DFT results

Cr<sub>2</sub>InAs<sub>3</sub> (Pmn2<sub>1</sub>, #31) by r2SCAN+rVV10 -> calculated density 6.08 g/cm^3, formation energy with respect to competing phases 80 meV/atom, cohesive energy 3.53 eV per atom, electronic density of states at the Fermi level N(E<sub>F</sub>) 0.17 per eV per atom
HfNi<sub>2</sub>N (I4/mmm, #139) by r²SCAN -> calculated density 10.86 g/cm^3, formation energy with respect to competing phases 253 meV/atom, cohesive energy 5.84 eV per atom, electronic density of states at the Fermi level N(E<sub>F</sub>) 0.75 per eV per atom
V<sub>2</sub>NiH<sub>6</sub> (I4/mmm, #139) by r²SCAN -> calculated density 4.90 g/cm^3, formation energy with respect to competing phases 34 meV/atom, cohesive energy 3.27 eV per atom, electronic density of states at the Fermi level N(E<sub>F</sub>) 0.20 per eV per atom
Co<sub>4</sub>Pd (R-3m, #166) by r2SCAN+rVV10 -> calculated density 9.77 g/cm^3, formation energy with respect to competing phases 91 meV/atom, cohesive energy 4.80 eV per atom, electronic density of states at the Fermi level N(E<sub>F</sub>) 0.80 per eV per atom
Sr<sub>3</sub>MgGeP<sub>4</sub> (P2<sub>1</sub>/c, #14) by r²SCAN -> calculated density 3.43 g/cm^3, formation energy with respect to competing phases 55 meV/atom, cohesive energy 3.75 eV per atom
CeMnNi<sub>4</sub> (F-43m, #216) by r²SCAN -> calculated density 8.64 g/cm^3, formation energy with respect to competing phases 6 meV/atom, cohesive energy 4.61 eV per atom, electronic density of states at the Fermi level N(E<sub>F</sub>) 0.45 per eV per atom
Ba3B2 (Cmcm) by r²SCAN -> calculated density 3.60 g/cm^3, cohesive energy 3.79 eV per atom, electronic density of states at the Fermi level N(E<sub>F</sub>) 0.65 per eV per atom
NiGaTe<sub>2</sub> (P-3m1, #164) by r2SCAN+rVV10 -> calculated density 6.61 g/cm^3, formation energy with respect to competing phases 15 meV/atom, cohesive energy 3.56 eV per atom, electronic density of states at the Fermi level N(E<sub>F</sub>) 0.33 per eV per atom